Simulation summary

Task: estimate the TASK result for F at an O vacancy near the interface of SiO₂ with the polar faces of 4H-SiC (in a-SiO₂ 0.7 Å from interface 2, the C-face 4H-SiC(0001̄)/a-SiO₂ interface) (remark: one site in one model; its depth differs with its charge; the same calculation in HSE06 missed its lab check).
Answer: (0/-1) charge transition level above the VBM of 4H-SiC 1.38 eV